Computed values

MgTa2O6 (space group Pmn21) was studied in DFT-r2SCAN (remark: signs depend on the cell's orientation), where its ions' part of the Pockels coefficient (r33) equals -14.2 pm/V, its ions' part of the Pockels coefficient (r42) equals -8.07 pm/V, its ions' part of the Pockels coefficient (r23) equals -3.70 pm/V, its ions' part of the Pockels coefficient (r51) equals 0.82 pm/V and its ions' part of the Pockels coefficient (r13) equals -0.08 pm/V.

InPSe2S2 (space group C2) was studied in r2SCAN and r2SCAN+rVV10 (remark: signs depend on the cell's orientation), where its ions' part of the Pockels coefficient (r61) equals -2.37 pm/V, its ions' part of the Pockels coefficient (r12) equals -0.86 pm/V, its ions' part of the Pockels coefficient (r32) equals 1.13 pm/V, its ions' part of the Pockels coefficient (r41) equals 1.07 pm/V, its ions' part of the Pockels coefficient (r52) equals 0.81 pm/V and its ions' part of the Pockels coefficient (r63) equals 0.69 pm/V.

Within DFT-r2SCAN, monoclinic CaLaGa3OS6 (space group P21) (remark: signs depend on the cell's orientation) is found to have an ions' part of the Pockels coefficient (r41) of -0.38 pm/V, an ions' part of the Pockels coefficient (r63) of -0.27 pm/V, an ions' part of the Pockels coefficient (r52) of -0.27 pm/V, an ions' part of the Pockels coefficient (r32) of -0.69 pm/V, an ions' part of the Pockels coefficient (r22) of -0.43 pm/V and an ions' part of the Pockels coefficient (r12) of -0.30 pm/V.

Within DFT-r2SCAN, hexagonal TeO3 (tellurium(VI) oxide) (space group P6322) (remark: signs depend on the cell's orientation) is found to have an ions' part of the Pockels coefficient (r41) of 0.41 pm/V.

Within DFT-r2SCAN, orthorhombic Zn2InPN4 (space group Pmn21) (remark: signs depend on the cell's orientation) is found to have an ions' part of the Pockels coefficient (r33) of 0.34 pm/V, an ions' part of the Pockels coefficient (r51) of -0.05 pm/V, an ions' part of the Pockels coefficient (r23) of -0.44 pm/V, an ions' part of the Pockels coefficient (r13) of -0.42 pm/V and an ions' part of the Pockels coefficient (r42) of -0.11 pm/V.

Within DFT-r2SCAN, K2ReH9 (space group P-62m) (remark: signs depend on the cell's orientation) is found to have an ions' part of the Pockels coefficient (r11) of 0.85 pm/V.

ZnO (zinc(II) oxide) was studied in DFT-r2SCAN (remark: signs depend on the cell's orientation), where its ions' part of the Pockels coefficient (r33) equals -0.71 pm/V, its ions' part of the Pockels coefficient (r13) equals -0.23 pm/V and its ions' part of the Pockels coefficient (r51) equals 0.12 pm/V.

Within DFT-r2SCAN, monoclinic BaTa2N4 (space group Cc) (remark: signs depend on the cell's orientation) is found to have an ions' part of the Pockels coefficient (r11) of -2.29 pm/V, an ions' part of the Pockels coefficient (r23) of -1.58 pm/V, an ions' part of the Pockels coefficient (r42) of -0.78 pm/V, an ions' part of the Pockels coefficient (r31) of 0.68 pm/V, an ions' part of the Pockels coefficient (r53) of 0.46 pm/V and an ions' part of the Pockels coefficient (r33) of 0.08 pm/V.